First-principles data

Q: What does HSE12s give for an ultrathin sheet of Mn2SSe2 (two monolayers in the same orientation, selenium above sulfur)?
A: The average DOS within approximately ±0.2 eV of the Fermi level is 0.223 states/eV per atom, the spin polarization ratio near the Fermi energy is 100 % and the largest atomic spin magnetic moment is 4.357 μ_B.